- BaF2 (space group Fm-3m, cubic), CaF2-type, under pure shear stress on (111) along [11-2]: r²SCAN (remark: past the first instability in r2SCAN) minimum F–F distance at maximum stress among atoms that are neighbors in the unstrained crystal 2.52 Å, length of the longest original F–F bond at the stress maximum 3.44 Å, smallest barium–fluorine separation at maximum stress between atoms that were neighbours at zero strain 2.58 Å, length of the longest original Ba–F bond at the stress maximum 2.93 Å